Computed values

According to DFT-PBEsol, In3AlP2AsSb in Pm has a highest Gamma-point phonon wavenumber of the calculated cell of 367.8 cm-1 and a mixing energy relative to In4P2AsSb and Al4P2AsSb in the Pm structure of 16.50 meV/atom.